DFT results

We ran PET-MAD-S 1.6 (machine-learned potential) on the (100) facet of AuPd₂Zr [I4/mmm, #139] (4.0 Å thin film) and found that its surface energy is 1.79 J m⁻².
When the (110) facet of Sn₂SrTe₃ [Pmc2₁, #26] (12.1 Å thin film) is calculated with r2SCAN, the surface energy is 0.30 J m⁻².
We ran PBEsol on the (100) facet of FeSiY [P4/nmm, #129] (12.0 Å thin film) and found that its surface energy is 1.91 J m⁻².
When the (010) facet of TaTiW₂ [Imm2, #44] (9.0 Å thin film) is calculated with WC (remark: doubtful: it includes the strain energy of another functional's geometry), the surface energy is 2.82 J m⁻².
When the (110) facet of Cu₂La₃Zn [P4/mmm, #123] (7.7 Å thin film) is calculated with vdW-DF3-opt2 (remark: doubtful: it includes the strain energy of another functional's geometry), the surface energy is 0.97 J m⁻².
We ran LDA on the (110) surface of Ga-III [I4/mmm] (10.0 Å film) (remark: doubtful: it includes the strain energy of another functional's geometry) and found that its surface energy is 0.83 J m⁻². Experiment gives Ga (Cmce) a mean surface energy of 0.77 J/m² (293 K).
We ran PBEsol on the (112̄0) facet of La₂O₆PtZn [R3̄, #148] (5.7 Å thin film) and found that its surface energy is 1.24 J m⁻².
When the (101) facet of tricalcium aluminate [I4/mmm, #139] (3.6 Å thin film) is calculated with HISS (remark: doubtful: it includes the strain energy of another functional's geometry), the surface energy is 1.06 J m⁻².
When the (110) facet of GeHgSr₂ [Fm3̄m, #225] (13.6 Å thin film) is calculated with SOGGA (remark: doubtful: it includes the strain energy of another functional's geometry), the surface energy is 0.67 J m⁻².
We ran HSE06 on the (010) surface of AuSn3Sb [P21/c] (8.9 Å film) (remark: doubtful: it includes the strain energy of another functional's geometry) and found that its surface energy is 0.39 J m⁻².
We ran PBEsol on the (110) facet of CuRu₂Ti₃ [P4/mmm, #123] (8.6 Å thin film) and found that its surface energy is 2.40 J m⁻².
When the (110) facet of AgCaLaY [P4mm, #99] (7.7 Å thin film) is calculated with optB88-vdW (remark: doubtful: it includes the strain energy of another functional's geometry), the surface energy is 0.82 J m⁻².
When the (112̄0) facet of NiRhSi₄ [R3̄m, #166] (3.9 Å thin film) is calculated with r2SCAN, the surface energy is 1.37 J m⁻².
When the (112̄0) facet of CoGeNb [P6₃mc, #186] (6.0 Å thin film) is calculated with PBEsol, the surface energy is 2.59 J m⁻².
We ran optB86b-vdW on the (001) facet of NbPt₃Rh [Cmcm, #63] (7.7 Å thin film) (remark: doubtful: it includes the strain energy of another functional's geometry) and found that its surface energy is 2.68 J m⁻².
When the (112̄0) facet of CoCu₄Ni [P3m1, #156] (5.0 Å thin film) is calculated with HSE06 (remark: doubtful: it includes the strain energy of another functional's geometry), the surface energy is 1.57 J m⁻².
We ran r2SCAN on the (0001) facet of D019 Ni₃Sn (4.2 Å thin film) and found that its surface energy is 1.51 J m⁻².
When the (010) facet of Pb₄S₂Se₃Sn [Cm, #8] (6.4 Å thin film) is calculated with PBEsol, the surface energy is 0.50 J m⁻².
We ran PET-OMat-S (machine-learned potential) on the (110) facet of CuMnZr₂ [P4/mmm, #123] (9.0 Å thin film) and found that its surface energy is 1.61 J m⁻².
When the (100) surface of RuRh2Pt [I4/mmm] (9.5 Å film) is calculated with HSE06 (remark: doubtful: it includes the strain energy of another functional's geometry), the surface energy is 2.77 J m⁻².
When the (001) facet of C₃Ti₃V [Cmcm, #63] (8.6 Å thin film) is calculated with LDA (remark: doubtful: it includes the strain energy of another functional's geometry), the surface energy is 2.11 J m⁻².
When the (112̄0) facet of cesium bromide [P6₃/mmc, #194] (12.4 Å thin film) is calculated with PET-OMAD-S+D3(BJ) (machine-learned potential), the surface energy is 0.28 J m⁻².
We ran PBEsol on the (100) facet of Br₆Cs₂HgPt [I4/mmm, #139] (11.7 Å thin film) and found that its surface energy is 0.15 J m⁻².
When the (001) facet of tetratantalum hafnium pentacarbide [I4/mmm, #139] (11.2 Å thin film) is calculated with PBEsol, the surface energy is 1.89 J m⁻².
When the (010) facet of Ni₃Si₄ [C2/m, #12] (5.4 Å thin film) is calculated with HSE06 (remark: doubtful: it includes the strain energy of another functional's geometry), the surface energy is 1.84 J m⁻².
When the (110) facet of Pd₄RuTi₃ [P4/mmm, #123] (6.7 Å thin film) is calculated with BEEF-vdW (remark: doubtful: it includes the strain energy of another functional's geometry), the surface energy is 1.71 J m⁻².
We ran r2SCAN on the (001) facet of InPtSr [P2₁3, #198] (3.5 Å thin film) and found that its surface energy is 0.81 J m⁻².
When the (100) facet of Co₅Ni₂Rh [Pmmn, #59] (8.1 Å thin film) is calculated with PET-OMat-S (machine-learned potential), the surface energy is 2.03 J m⁻².
We ran r2SCAN+rVV10 on the (010) facet of CoPTe [P2₁/c, #14] (5.8 Å thin film) and found that its surface energy is 1.27 J m⁻².
When the (11-20) surface of CaZnGe [P63/mmc] (6.4 Å film) is calculated with r2SCAN, the surface energy is 1.21 J m⁻².
We ran r2SCAN on the (110) facet of Pd₄Pt₄Zn [I4/mmm, #139] (5.8 Å thin film) and found that its surface energy is 1.78 J m⁻².
We ran HSE06 on the (110) facet of titanium monotelluride [Pnma, #62] (9.7 Å thin film) (remark: doubtful: it includes the strain energy of another functional's geometry) and found that its surface energy is 1.06 J m⁻².